Calculated properties

Zn3STe2 [C222], -1.5% biaxial strain in the (001) plane by MACE-MPA-0 (machine-learned potential) → energy difference ΔE with respect to the unstrained lattice 2.408 meV per atom, mean in-plane normal stress in the tension-positive convention -1.104 GPa
V₂TiSi₂C₅ [#156], +1% biaxial strain in the (0001) plane, other dimensions held by GGA-PBEsol → energy difference ΔE with respect to the unstrained lattice 3.273 meV per atom, mean in-plane normal stress in the tension-positive convention 4.736 GPa
NaAg2AlCl6 [R3], +2.4% biaxial strain in the (10-10) plane by r2SCAN meta-GGA → energy difference ΔE with respect to the unstrained lattice 2.868 meV per atom, mean in-plane normal stress in the tension-positive convention 0.963 GPa
TiCo2Sn [P4/mmm], +1% biaxial strain in the (001) plane, other dimensions held by MACE-MPA-0 (machine-learned potential) → energy difference ΔE with respect to the unstrained lattice 3.186 meV per atom, mean in-plane normal stress in the tension-positive convention 3.506 GPa
Cu₂NbVO₆ [#146], -1.5% uniaxial strain along [0001] by r2SCAN meta-GGA → energy difference ΔE with respect to the unstrained lattice 1.248 meV per atom, applied uniaxial stress (σ > 0 for tension) -2.236 GPa
Li2CdSTe [P3m1], +4.5% biaxial strain in the (0001) plane by PET-OMat-S (machine-learned potential) → energy difference ΔE with respect to the unstrained lattice 17.27 meV per atom, mean in-plane normal stress in the tension-positive convention 2.557 GPa
Co₂IrNi₃Ga₂ [#115], +0.75% biaxial strain in the (001) plane by CHGNet 0.3.0 (machine-learned potential) (remark: doubtful: it relaxed to a cell whose proportions differ from the given one's by over 8%) → energy difference ΔE with respect to the unstrained lattice 0.365 meV per atom, mean in-plane normal stress in the tension-positive convention 0.723 GPa
Zn3CdGa2N2O4 [P1], +1.5% uniaxial strain along [100] by PET-MAD-S 1.6 (machine-learned potential) → energy difference ΔE with respect to the unstrained lattice 1.698 meV per atom, applied uniaxial stress (σ > 0 for tension) 3.007 GPa
Ga5Al2P3Sb4 [R3m], +3% biaxial strain in the (0001) plane by GGA-PBEsol → energy difference ΔE with respect to the unstrained lattice 17.41 meV per atom, mean in-plane normal stress in the tension-positive convention 3.631 GPa
Ba3In2As2P2 [Cm], +1.5% biaxial strain in the (001) plane, other dimensions held by r2SCAN meta-GGA → energy difference ΔE with respect to the unstrained lattice 3.162 meV per atom, mean in-plane normal stress in the tension-positive convention 1.152 GPa
In₄AlAs₅ [#8], +1.5% biaxial strain in the (100) plane by MACE-MPA-0 (machine-learned potential) → energy difference ΔE with respect to the unstrained lattice 3.635 meV per atom, mean in-plane normal stress in the tension-positive convention 1.359 GPa
beta-tridymite SiO2 [P63/mmc], +0.75% shear strain between [11-20] and [0001] by r2SCAN meta-GGA → energy difference ΔE with respect to the unstrained lattice 0.189 meV per atom, shear component of the stress tensor 0.370 GPa
rhombohedral BiAlO₃, +2% biaxial strain in the (10-10) plane, other dimensions held by MACE-MPA-0 (machine-learned potential) → energy difference ΔE with respect to the unstrained lattice 7.291 meV per atom, mean in-plane normal stress in the tension-positive convention 4.761 GPa
ScHfAu₄Si₂ [#38], -1.6% biaxial strain in the (001) plane by SevenNet-l3i5 (machine-learned potential) → energy difference ΔE with respect to the unstrained lattice 4.265 meV per atom, mean in-plane normal stress in the tension-positive convention -2.403 GPa
antiperovskite Ba₃SnO, -3% uniaxial strain along [001] by MACE-MPA-0 (machine-learned potential) → energy difference ΔE with respect to the unstrained lattice 6.416 meV per atom, applied uniaxial stress (σ > 0 for tension) -2.124 GPa
BaSrTi₂O₆ [#99], -0.8% biaxial strain in the (001) plane by GGA-PBEsol → energy difference ΔE with respect to the unstrained lattice 1.744 meV per atom, mean in-plane normal stress in the tension-positive convention -2.692 GPa
Ge₂N₂O [#36], +1% uniaxial strain along [010] by DFT-LDA → energy difference ΔE with respect to the unstrained lattice 0.657 meV per atom, applied uniaxial stress (σ > 0 for tension) 1.611 GPa
B11 TiAu, +1.6% uniaxial strain along [001] by CHGNet 0.3.0 (machine-learned potential) (remark: doubtful: it relaxed to a cell whose proportions differ from the given one's by over 8%) → energy difference ΔE with respect to the unstrained lattice 0.813 meV per atom, applied uniaxial stress (σ > 0 for tension) 0.971 GPa
Al₃Sc₂In₂N₇ [#139], +1.5% biaxial strain in the (001) plane by PET-OMAD-S (machine-learned potential) → energy difference ΔE with respect to the unstrained lattice 5.134 meV per atom, mean in-plane normal stress in the tension-positive convention 5.000 GPa
Rh₈Au [#139], -3% biaxial strain in the (001) plane by GFN1-xTB (tight binding) → energy difference ΔE with respect to the unstrained lattice 22.72 meV per atom, mean in-plane normal stress in the tension-positive convention -9.015 GPa
C14H14N4O6 [P-1], -2.4% uniaxial strain along [010] by rVV10 → energy difference ΔE with respect to the unstrained lattice 0.248 meV per atom, applied uniaxial stress (σ > 0 for tension) -0.376 GPa
KPH [#1], +3% uniaxial strain along [100] by GGA-PBEsol → energy difference ΔE with respect to the unstrained lattice 0.289 meV per atom, applied uniaxial stress (σ > 0 for tension) 0.369 GPa
Ge7Si [P-4m2], -2.4% biaxial strain in the (001) plane by MACE-MPA-0 (machine-learned potential) → energy difference ΔE with respect to the unstrained lattice 9.977 meV per atom, mean in-plane normal stress in the tension-positive convention -2.928 GPa
θ-Al2O3 [C2/m], +3.38% shear strain between [100] and [010] by rigid-ion Morse (force field) → energy difference ΔE with respect to the unstrained lattice 3.933 meV per atom, shear component of the stress tensor 4.178 GPa
CoPdNi₂Si₄ [#6], +3% biaxial strain in the (001) plane, other dimensions held by r2SCAN meta-GGA (remark: doubtful) → energy difference ΔE with respect to the unstrained lattice 26.98 meV per atom
Fe6InSb [P4/mmm], +2.4% biaxial strain in the (001) plane by PET-OMat-S (machine-learned potential) → energy difference ΔE with respect to the unstrained lattice 5.753 meV per atom, mean in-plane normal stress in the tension-positive convention 2.348 GPa
C₂HgN₂ [#122], +4.5% shear strain between [110] and [001] by PET-OMAD-S+D3(BJ) (machine-learned potential) (remark: doubtful: it relaxed to a cell whose proportions differ from the given one's by over 8%) → energy difference ΔE with respect to the unstrained lattice 0.632 meV per atom, shear component of the stress tensor 0.190 GPa
Ga₂O₃ [#62], +0.75% uniaxial strain along [100] by PET-OMat-S+D3(BJ) (machine-learned potential) → energy difference ΔE with respect to the unstrained lattice 0.511 meV per atom, applied uniaxial stress (σ > 0 for tension) 1.865 GPa
Ti₂SiMoC₄ [#156], -3% biaxial strain in the (0001) plane, other dimensions held by MACE-MPA-0 (machine-learned potential) → energy difference ΔE with respect to the unstrained lattice 29.06 meV per atom, mean in-plane normal stress in the tension-positive convention -13.40 GPa
Ti₃Sn [#221], -0.8% biaxial strain in the (001) plane by SevenNet-0 (machine-learned potential) → energy difference ΔE with respect to the unstrained lattice 0.503 meV per atom, mean in-plane normal stress in the tension-positive convention -0.563 GPa
Zn5HgSe3Te3 [P3m1], +6.75% shear strain between [11-20] and [1-100] by Stillinger-Weber (force field) → energy difference ΔE with respect to the unstrained lattice 10.60 meV per atom, shear component of the stress tensor 1.917 GPa
Ag2WBr6 [R-3], +1.5% biaxial strain in the (0001) plane by rev-vdW-DF2 → energy difference ΔE with respect to the unstrained lattice 1.762 meV per atom, mean in-plane normal stress in the tension-positive convention 0.762 GPa